{"compound": "ZnO2", "space_group": "Pa-3", "system": "-0.5% biaxial strain in the (110) plane", "method": "r2SCAN+D4", "computed minimum direct band gap [eV]": 3.045}
{"compound": "FrPb2F5", "space_group": "I4/mmm", "method": "r2SCAN meta-GGA", "computed minimum direct band gap [eV]": 4.124}
{"compound": "Sr₂HfPtO₆", "space_group": "C2/m", "system": "+3% equibiaxial strain in (001), other strain components zero", "method": "SOGGA11-X", "computed minimum direct band gap [eV]": 5.630}
{"compound": "CaLaZnNbO₆", "space_group": "P1", "method": "PBEsol+U", "computed minimum direct band gap [eV]": 3.697}
{"compound": "Ga₃AlN₃P", "space_group": "R3m", "method": "WC", "computed minimum direct band gap [eV]": 0.233}
{"compound": "Ag₂HgSnS₄", "space_group": "I4̄2m", "system": "+1% axial strain along [001] at fixed cross-section", "method": "HSE06 hybrid DFT", "computed minimum direct band gap [eV]": 1.012, "strain energy E_s [meV atom⁻¹]": 0.517, "axial stress under uniaxial loading (tensile positive) [GPa]": 0.669, "measured": "unstrained Ag2HgSnS4 (wurtzite-stannite, Pmn21): band gap 1.32 eV"}
{"compound": "Cs3Bi2Br9", "space_group": "P-3m1", "system": "-1.5% biaxial strain in the (0001) plane", "method": "GW (G0W0@r2SCAN)", "computed minimum direct band gap [eV]": 4.232, "measured": "Cs3Bi2Br9 (P-3m1): band gap 2.59 eV (undoped)"}
{"compound": "InGa₂N₃", "space_group": "I4̄m2", "system": "uniaxial strain ε = -1.5% along [001]", "method": "DD-RSH-CAM", "remark": "doubtful: the k-mesh, or the interpolation on it, may be too coarse", "computed minimum direct band gap [eV]": 1.882}
{"compound": "In₅GaAs₆", "space_group": "P4̄m2", "system": "with the lattice vectors of In₅GaP₆", "method": "AM05", "computed minimum direct band gap [eV]": 0.221}
{"compound": "Al₆AsP₃Sb₂", "space_group": "P1", "method": "HSE06 hybrid DFT", "computed minimum direct band gap [eV]": 1.402}
{"compound": "GaOCl", "space_group": "P2₁/m", "method": "DD-PBE0", "computed minimum direct band gap [eV]": 5.276}
{"compound": "chalcopyrite ZnSiN₂", "system": "pressure: 5 GPa", "method": "r2SCAN meta-GGA", "computed minimum direct band gap [eV]": 3.959}